Benchmark for Y3Ru4Ge13 (Pm-3n)

Debye temperature: expt.: 223 K (cubic Pm3n, single crystal, calorimetric) | calculated: r2SCAN meta-GGA 367 K
Band gap: expt.: 0 eV (cubic Pm3n, a metal, no gap) | calculated: r2SCAN meta-GGA 0.00 eV